Computed values

[DFT-r2SCAN] Zr6RuSb2 (P-6): volume = 22.1 Å³/atom
[r2SCAN+rVV10] GaAlSe3 (I41/amd), (001) surface: ionization energy = 5.70 eV
[DFT-HSE06] B3C17 (R-3): calculated band gap = 1.01 eV
[DFT-r2SCAN] Sn2Ta13C12 (No. 166): formation energy = -0.61 eV/atom
[DFT-r2SCAN] KPd2 (P63/mmc): formation energy = -0.01 eV/atom
[DFT-r2SCAN] GdMg11Si12O35N (Pm): shear modulus = 124 GPa, Young's modulus = 314 GPa
[DFT-r2SCAN] Sr2RuO4 (distrontium ruthenate) (No. 55): largest atomic moment = 1.14 μB, magnetisation = 0.00 T, lead of parallel spins over the best other order = -33 meV per magnetic atom
[r2SCAN+rVV10] CdSrBaTe3 (No. 62): formation energy = -1.52 eV/atom
[r2SCAN+rVV10] CuSr3SbTe2 (No. 194): shear modulus = 29 GPa, Young's modulus = 72 GPa
[DFT-HSE06] As2Se3 (arsenic(III) selenide) (No. 14): calculated band gap = 2.27 eV; vs lab value: As2Se3 (amorphous): optical gap 1.8 eV (approximate)
[DFT-r2SCAN] Be12Cu3Pt2Ge (No. 44): shear modulus = 121 GPa, Young's modulus = 288 GPa
[r2SCAN+U+rVV10] CsCu5O3 (P-3m1): density = 5.57 g/cm³, energy above competing phases = 38 meV/atom